Computed values

We ran r²SCAN+rVV10 on TlSe-type thallium indium disulfide(110) surface (remark: may be polar) and found that its E_surf is 0.81 J/m^2.
When Mn2Co2Ni2SnGe(100) surface (space group #115) is calculated with r2SCAN, the E_surf is 1.59 J/m^2.
When La3NBr3(110) surface (space group #214) is calculated with r²SCAN+rVV10, the E_surf is 0.61 J/m^2.
When the (0001) surface of Zr3N4 (space group R3m) is calculated with PBEsol (remark: may be polar), the E_surf is 0.89 J/m^2.
We ran r2SCAN on K7NaSn8O12(10-11) surface (space group #146) and found that its E_surf is 0.52 J/m^2.
We ran r2SCAN on the (107) surface of K2NbO3Cl (space group I4mm) and found that its E_surf is 0.53 J/m^2.
When the (201) surface of LaCuO3 (space group Im-3) is calculated with r2SCAN, the E_surf is 1.66 J/m^2.
We ran r2SCAN on TiVGe(110) surface (space group #129) and found that its E_surf is 2.14 J/m^2.
When Rh3Pb3Bi4(001) surface (space group #140) is calculated with r²SCAN+rVV10, the E_surf is 0.37 J/m^2.
We ran r2SCAN on Hf2ReIr(100) surface (space group #123) and found that its E_surf is 2.69 J/m^2.
We ran r2SCAN on the (211) surface of Y2AgGa (space group Fm-3m) and found that its E_surf is 1.25 J/m^2.
When YWSi(001) surface (space group #129) is calculated with r2SCAN, the E_surf is 1.13 J/m^2.
We ran r²SCAN+U on AlWO4(110) surface (space group #113) and found that its E_surf is 1.22 J/m^2.
When V2Ag6C(0001) surface (space group #166) is calculated with r2SCAN, the E_surf is 0.88 J/m^2.
We ran r2SCAN on Sr7Sn23Sb2O32(010) surface (space group #1) (remark: may be polar) and found that its E_surf is 0.38 J/m^2.
We ran r²SCAN+rVV10 on Ta3P(001) surface (space group #121) and found that its E_surf is 2.81 J/m^2.
We ran r2SCAN on Ca2TaN3(010) surface (space group #15) and found that its E_surf is 0.95 J/m^2.
We ran r²SCAN+U+rVV10 on RbGd2CuO4(0001) surface (space group #164) (remark: may be polar) and found that its E_surf is 1.81 J/m^2.
We ran r2SCAN on the (111) surface of Hf9Ta7N24 (space group P2) and found that its E_surf is 1.41 J/m^2.
We ran r²SCAN+rVV10 on PaOI3(40-1) surface (space group #12) and found that its E_surf is 0.13 J/m^2.
When CaTaN2(10-14) surface (space group #166) is calculated with r²SCAN+rVV10, the E_surf is 1.24 J/m^2.
We ran PBEsol on LaCdTiNbO7(112) surface (space group #74) and found that its E_surf is 1.12 J/m^2.
We ran r2SCAN on Mg15Te4Se11(10-2) surface (space group #4) and found that its E_surf is 0.45 J/m^2.
When HfW2B3(010) surface (space group #63) is calculated with r2SCAN, the E_surf is 3.28 J/m^2.
We ran r2SCAN on the (10-10) surface of NiAs-type PtSn (space group P63/mmc) and found that its E_surf is 1.03 J/m^2.
When the (201) surface of SnGe2O6 (space group P42/mnm) is calculated with r2SCAN, the E_surf is 1.07 J/m^2.
When Rb2BaAu4(001) surface (space group #122) is calculated with r2SCAN (remark: perhaps lowered by a distortion), the E_surf is 0.28 J/m^2.
We ran r2SCAN on CsCa3Pt(100) surface (space group #14) and found that its E_surf is 0.07 J/m^2.
When the (101) surface of Hf2Ni3Si4 (space group Cmce) (no spin) is calculated with r2SCAN, the E_surf is 1.80 J/m^2.
We ran r2SCAN on CoPt(021) surface (space group #63) and found that its E_surf is 1.89 J/m^2.
We ran r²SCAN+U+rVV10 on VWO5(001) surface (space group #85) and found that its E_surf is 0.38 J/m^2.
We ran r2SCAN on BaPdIn2(130) surface (space group #63) and found that its E_surf is 0.67 J/m^2.